{"formula": "cyclo[CH(SiCl2)CHCHCHCH]* on Mo/Si-terminated MoSi2 (110) (tetragonal phase)", "xc": "rev-vdW-DF2", "Si–C bond length in the adsorbate [Å]": 1.94, "longest C–C bond in the adsorbed species [Å]": 1.55}